Simulation summary

- TiSnGe2O8 in Cmmm, neutral O vacancy (next to 2 Ge and 1 Ti), 24-atom cell, from the pure elements: MACE-MPA-0 (machine-learned potential) defect formation energy 4.06 eV